{"compound": "Ti4Ni4In2SbAs", "space_group": "I-4", "method": "PET-OMat-S+D3(BJ) (machine-learned potential)", "remark": "without LO-TO splitting", "highest-frequency Γ mode without LO–TO splitting [cm^-1]": 294}